[HSE] AcCsS2 (11-20) (space group R-3m, No. 166), film 8.9 angstroms in thickness: E_surf = 0.55 J m-2
[HSE03] Al3TiN4 (100) (space group I4/mmm, No. 139), film 8.2 angstroms in thickness (remark: doubtful: it includes the strain energy of another functional's geometry): E_surf = 1.43 J m-2